1. Al2In3Sb5(100) slab [Imm2], 6.8 Å film: PET-OMat-S (machine-learned potential) surface energy σ 0.4 J/m^2
2. GaNi2V(100) slab [I4/mmm], 3.9 Å film: r²SCAN (remark: doubtful: it includes the strain energy of another functional's geometry) surface energy σ 2.0 J/m^2
3. Pt3Rh(100) slab [I4/mmm], 5.8 Å film: r2SCAN+SOC (remark: doubtful: it includes the strain energy of another functional's geometry) surface energy σ 2.2 J/m^2
4. Bi2ZnLa6(10-10) slab [P-62m], 15.0 Å film: HSE06 (remark: doubtful: it includes the strain energy of another functional's geometry) surface energy σ 0.7 J/m^2
5. ZnIr2Zr(110) slab [Fm-3m], 4.4 Å film: rev-vdW-DF2 (remark: doubtful: it includes the strain energy of another functional's geometry) surface energy σ 2.1 J/m^2
6. GaZnSc2(110) slab [Fm-3m], 7.0 Å film: PBEsol surface energy σ 1.4 J/m^2
7. AgPd2Ca3(110) slab [P4/mmm], 7.5 Å film: r²SCAN surface energy σ 0.8 J/m^2
8. Pt2NiCu3 [C2/m], (110) surface, 10.1 Å film: LDA (remark: doubtful: it includes the strain energy of another functional's geometry) surface energy σ 2.5 J/m^2
9. BaLi2As2(100) slab [I4/mmm], 6.7 Å film: PBEsol surface energy σ 0.9 J/m^2
10. Au2Ag7Ga2 [C2/m], (010) surface, 8.0 Å film: HSEsol (remark: doubtful: it includes the strain energy of another functional's geometry) surface energy σ 1.2 J/m^2
11. IrPTe(001) slab [Pbca], 6.1 Å film: rev-vdW-DF2 (remark: doubtful: it includes the strain energy of another functional's geometry) surface energy σ 0.9 J/m^2
12. AlIn4Ti5(101) slab [P4/mmm], 8.7 Å film: HSE06 (remark: doubtful: it includes the strain energy of another functional's geometry) surface energy σ 1.7 J/m^2
13. Ga3B2P3Sb2(11-20) slab [R3m], 5.6 Å film: vdW-DF2 (remark: doubtful: it includes the strain energy of another functional's geometry) surface energy σ 0.4 J/m^2
14. InRuSc(10-10) slab [P-62m], 4.4 Å film: PET-MAD-S 1.6 (machine-learned potential) surface energy σ 1.3 J/m^2
15. CoNb(10-10) slab [P63/mmc], 4.3 Å film: HSE06 (remark: doubtful: it includes the strain energy of another functional's geometry) surface energy σ 2.0 J/m^2
16. Al2Ga3Y(10-10) slab [P-3m1], 3.9 Å film: HSE06 (remark: doubtful: it includes the strain energy of another functional's geometry) surface energy σ 1.1 J/m^2
17. BaAg2HfSe4 [I222], (010) surface, 11.4 Å film: PBEsol surface energy σ 0.2 J/m^2
18. TaO(110) slab [Pm-3m], 12.8 Å film: HSE06 (remark: doubtful: it includes the strain energy of another functional's geometry) surface energy σ 2.9 J/m^2
19. monoclinic NbAlO4(110) slab [C2/m], 10.7 Å film: rVV10 (remark: doubtful: it includes the strain energy of another functional's geometry) surface energy σ 1.0 J/m^2
20. WTa2Ge3Si3(001) slab [C2], 19.8 Å film: optB88-vdW (remark: doubtful: it includes the strain energy of another functional's geometry) surface energy σ 1.8 J/m^2
21. Al12Ru(001) slab [Im-3], 11.2 Å film: PET-OMat-S (machine-learned potential) surface energy σ 1.0 J/m^2
22. TlSrO2Br(010) slab [P21/m], 6.5 Å film: PBEsol surface energy σ 0.4 J/m^2
23. Al3Rh2(10-10) slab [P-3m1], 10.8 Å film: LDA (remark: doubtful: it includes the strain energy of another functional's geometry) surface energy σ 2.3 J/m^2
24. AlGaPtSc(110) slab [Cmc21], 11.5 Å film: HSE06 (remark: doubtful: it includes the strain energy of another functional's geometry) surface energy σ 1.9 J/m^2